First-principles data

r²SCAN run on tetragonal Ni2RuInC (space group P4/mmm, #123), Mössbauer hyperfine parameters of 99Ru finished: Ru Mössbauer isomer shift with respect to ruthenium metal = -0.51 mm/s, Ru quadrupole coupling constant = -0.55 mm/s, EFG tensor eigenvalue Vzz for Ru = -7.13 ×10²¹ V/m², EFG asymmetry parameter η at the Ru site = 0.00
r²SCAN run on HfNbB4 (space group P6/mmm) finished: EFG tensor eigenvalue Vzz for Hf = 12.0 ×10²¹ V/m², EFG asymmetry parameter η at the Hf site = 0.00, Hf quadrupolar coupling constant CQ (absolute value) = 982 MHz, highest nuclear quadrupole resonance frequency of hafnium = 210 MHz, EFG tensor eigenvalue Vzz for Nb = 2.55 ×10²¹ V/m², EFG asymmetry parameter η at the Nb site = 0.00
r²SCAN+U run on monoclinic Na3Mg2CoO6 (space group C2/m, #12) finished: total magnetic moment per atom = 0.0 μB per atom
r²SCAN run on trigonal Sr3ZnSb2O9 (space group P-3m1, #164) finished: E_hull = 21 meV per atom, atomization energy per atom = 4.82 eV per atom, ρ_calc = 6.18 g/cm³, DFT+SOC formation energy = -2.317 eV per atom
r²SCAN run on tetragonal La5SnGe2 (space group I4/mcm, #140) finished: magnitude of the spin contribution to the lanthanum magnetic moment in the presence of SOC = 0.20 Bohr magnetons, total spin moment (SOC included) = 2.77 μB per formula unit
HSE06 run on orthorhombic SrAlB3O7 (space group Cmme, #67) finished: calculated lowest direct bandgap = 7.43 eV, calculated band-gap energy (incl. SOC) = 7.43 eV
r²SCAN run on monoclinic LaPd3Ga9 (space group C2/m, #12) finished: L* (CIELAB colour) = 85, color coordinate a* = 0.00, b* = 3, CIE 1976 a,b chroma = 3
r²SCAN run on tetragonal Rh5CuZn2B2 (space group P4/mbm, #127) finished: average Rh Bader charge = -0.34 e, average Cu Bader charge = 0.07 e, average Zn Bader charge = 0.65 e, average B Bader charge = 0.15 e